DFT results

Q: What does r²SCAN give for GaMgScZn (F-43m)?
A: The density of states at the Fermi level is 0.26 per eV per atom.

Task: estimate the r²SCAN result for AsCu4Sb3Sr2 (P-4m2).
Answer: density of states at the Fermi level 0.31 per eV per atom

Task: estimate the r²SCAN result for Ni9Sb2Si (P4/mmm).
Answer: density of states at the Fermi level 0.64 per eV per atom

Task: estimate the r²SCAN result for Cr2FeIr3 (Cmmm).
Answer: density of states at the Fermi level 0.64 per eV per atom